Simulation summary

Im-3m Na(110) on F-43m SiC(110)
functional: r²SCAN+rVV10 with HSE06 band edges
remark: this method failed a lab check: a barrier's change between two metals on one substrate
φ<sub>Bn</sub>: 0.296 eV
φ<sub>Bp</sub>: 1.93 eV

P63/mmc TaS2(0001) on P63/mmc Al5C3N(0001)
functional: r²SCAN+rVV10 with HSE06 band edges
remark: this method failed a lab check: a barrier's change between two metals on one substrate
φ<sub>Bn</sub>: 1.83 eV
φ<sub>Bp</sub>: 0.474 eV

Os contact to BAs(001)
functional: r²SCAN with HSE06 band edges
remark: this method failed a lab check: a barrier's change between two contacts on one III–V crystal; this method failed a lab check: a barrier's change between two nitrides or other such compounds on Si or Ge
φ<sub>Bn</sub>: 1.18 eV
φ<sub>Bp</sub>: 0.578 eV

TiC(100)/1L SnO contact
functional: r²SCAN+rVV10 with HSE06 band edges
remark: this method failed a lab check: a barrier's change between two contacts, against spectra
φ<sub>Bn</sub>: 1.37 eV
φ<sub>Bp</sub>: 2.62 eV

P-3m1 PtTe2(0001) on P42/nmc ZrO2(101)
functional: r²SCAN+rVV10 with HSE06 band edges
remark: this method failed a lab check: a barrier's change between two metals on one substrate
φ<sub>Bn</sub>: 2.08 eV
φ<sub>Bp</sub>: 3.61 eV

Pt(111) on top of BeO(11−20)
functional: r²SCAN+rVV10 with HSE06 band edges
φ<sub>Bn</sub>: 5.82 eV

HfGe<sub>2</sub>(010) [Cmcm] on BiVO<sub>4</sub>(010) [C2/c]
functional: r²SCAN+rVV10 with HSE06 band edges
remark: this method failed a lab check: a barrier's change between two metals on one substrate
φ<sub>Bn</sub>: 0.258 eV
φ<sub>Bp</sub>: 2.88 eV

Pt(110) [Fm-3m] on CuGaSe<sub>2</sub>(110) [I-42d]
functional: r²SCAN+rVV10 with HSE06 band edges
remark: this method failed a lab check: a barrier's change between two metals on one substrate
φ<sub>Bn</sub>: 0.625 eV
φ<sub>Bp</sub>: 0.739 eV

PaAs<sub>2</sub>(001) [P4/nmm] on Bi<sub>2</sub>TeO<sub>5</sub>(100) [Aem2]
functional: r²SCAN+rVV10 with HSE06 band edges
remark: this method failed a lab check: a barrier's change between two metals on one substrate
φ<sub>Bn</sub>: 0.191 eV
φ<sub>Bp</sub>: 2.90 eV

CuPd(110) on top of LaAlO<sub>3</sub>(10−14)
functional: r²SCAN+rVV10 with HSE06 band edges
φ<sub>Bn</sub>: 1.91 eV

P-62m TaN(10-10) on P-1 Mg2V2O7(001)
functional: r²SCAN+rVV10 with HSE06 band edges
remark: this method failed a lab check: a barrier's change between two metals on one substrate
φ<sub>Bn</sub>: 0.484 eV
φ<sub>Bp</sub>: 3.74 eV

Ta(100) [Im-3m] on CaMoO<sub>4</sub>(001) [I4<sub>1</sub>/a]
functional: r²SCAN+rVV10 with HSE06 band edges
remark: this method failed a lab check: a barrier's change between two metals on one substrate
φ<sub>Bn</sub>: 0.339 eV
φ<sub>Bp</sub>: 4.48 eV